* amorphous InGaZnO4, O atom (bonded to 1 In, 2 Ga and 1 Zn; 3.28 Å from the defect) at interstitial H (charge +1; as a hydroxyl; nearest metals Ga at 2.4 Å, In at 2.5 Å, In at 2.7 Å, In at 2.9 Å and In at 3.0 Å): DFT-r2SCAN (remark: not checked against measurements; a learned potential made the glass; without the cell's charged background, about 0.2 eV higher per unit of positive charge; with the core hole its sign may differ) O 1s binding energy shift in the initial-state approximation, relative to the O mean in the pristine film 0.34 eV, initial-state O 1s core-level shift (CLS) from the same atom's binding energy in the pristine structure 0.16 eV